Simulation summary

[PBEsol] orthorhombic Sr2Pd3 (Immm, No. 71): cell parameter a = 4.577 Å, b-axis length = 5.530 Å, c = 8.943 Å, crystallographic density D_x = 7.256 g cm⁻³, nearest-neighbor distance averaged over all atoms = 2.833 Å
[LDA] monoclinic Rb2ZrClI3Br2 (Cm, No. 8) (remark: doubtful: the cell and its end members may not have kept one structure): enthalpy of mixing ΔH_mix from the I4mm end members Rb2ZrClBr5 and Rb2ZrClI5 = -8.991 meV per atom